Computed values

Compound	System	Functional	Result
transition state in the aqueous cleavage of the Si-Si bond of SiH2(OH)-SiH3 (a cluster model of silicon) by acid hydrolysis with H3O⁺	3 further explicit waters, etchant at 1 mol/L, direct path with no adduct; at this point: Si-O forms, Si-Si breaks and 3 H transfers	ωB97M-V/SMD//B3LYP-D4	Si-Si Wiberg bond order (bond to the leaving group) 0.23; IAO-derived charge of the silicon center 1.31 e; leaving-silicon IAO charge -0.25 e; Wiberg index for the partially formed Si-O bond 0.66
the second intermediate in the aqueous oxidation of the Si-Si bond of SiHF2-SiH3 (a cluster model of silicon) by ClO⁻	3 further explicit waters, etchant at 1 mol/L, multistep oxidation; at this point: adduct	ωB97M-V/SMD//B3LYP-D4	Si-Si Wiberg bond order (bond to the leaving group) 0.87; IAO-derived charge of the silicon center 1.31 e; leaving-silicon IAO charge 0.29 e; Wiberg bond order of the new Si–O bond 0.50